We ran r²SCAN on Fe5Pt2 in C2/m and found that its computed VBM–CBM gap is 0.0 eV.
When BaMgSn2Se6 in Pccn (no spin) is calculated with r²SCAN, the atomic volume is 33 Å³/atom.
We ran r²SCAN on Ba2NiTaO6 in Fm-3m (remark: the magnetic order is undecided) and found that its total magnetic moment per atom is 0.1 μB/atom.
When Ga7B3 in P-3 is calculated with r²SCAN, the mass per unit volume is 5.79 g/cm^3, the energy relative to competing phases is 162 meV atom⁻¹, the cohesive energy per atom is 3.68 eV/atom and the DOS(EF) is 0.24 per eV per atom.
When NiGeWO6 in P21/c is calculated with r²SCAN+U (remark: the magnetic order is undecided), the site magnetic moment (max.) is 1.69 μB, the magnetization is 0.00 T and the ferromagnetic stabilization energy relative to the lowest competing magnetic order is 0.0 meV per magnetic atom.
We ran r²SCAN+rVV10 on Zn3NiTe5 in Pm (no spin) and found that its mass per unit volume is 6.14 g/cm^3, its cohesive energy per atom is 2.87 eV/atom and its DOS(EF) is 0.204 per eV per atom.
We ran r²SCAN on Ca2SiAs4S10 in P-1 (no spin) and found that its enthalpy of formation is -0.8 eV/atom.
We ran r²SCAN on the (212) face of V4MnFe3 in P-4m2 and found that its surface energy γ is 2.6 J m⁻².
When CuAl2Sn2P5 in P1 is calculated with r²SCAN+rVV10, the mass per unit volume is 3.93 g/cm^3, the energy relative to competing phases is 23 meV atom⁻¹ and the cohesive energy per atom is 3.97 eV/atom.
When VWSn2 in C2/m is calculated with r²SCAN, the enthalpy of formation is 0.0 eV/atom.
When the (110) surface of CuIn5S8 in F-43m is calculated with r²SCAN+rVV10, the surface energy γ is 0.6 J m⁻².
When ZnO2 (zinc peroxide) in Pa-3 is calculated with r²SCAN, the total magnetic moment per atom is 0.0 μB/atom.